AgPdCa (space group Imma) / PET-OMat-S (machine-learned potential) / enthalpy of formation -0.52 eV/atom
ordered Ge0.2Si0.8C (space group I-4m2) / DFT (LDA) (remark: doubtful: it includes the strain energy of another functional's geometry) / enthalpy of formation -0.16 eV/atom
GaGeBi (space group R-3m) / DFT (r2SCAN) / enthalpy of formation 0.10 eV/atom
InNiZnSc (space group F-43m) / DFT (LDA) / enthalpy of formation -0.42 eV/atom
Ag2CuAl (space group P4mm) / hybrid DFT (HSE06) / enthalpy of formation -0.08 eV/atom
CrSnInF6 (space group P3) / DFT (LDA) / enthalpy of formation -2.40 eV/atom
MoNbS3Se (space group P3m1) / r²SCAN+rVV10 / enthalpy of formation -1.09 eV/atom
NaLiHg2I6 (space group Cm) / r²SCAN+D3(BJ) / enthalpy of formation -0.98 eV/atom
Hf2Ti3Rh (space group R-3m) / SevenNet-l3i5 (machine-learned potential) / enthalpy of formation -0.36 eV/atom
InWTi2 (space group P4/mmm) / PET-OMat-S (machine-learned potential) / enthalpy of formation -0.18 eV/atom
MoSiGe (space group P3212) / LAK / enthalpy of formation -0.13 eV/atom
RhSrP (space group P-6m2) / AM05 / enthalpy of formation -0.88 eV/atom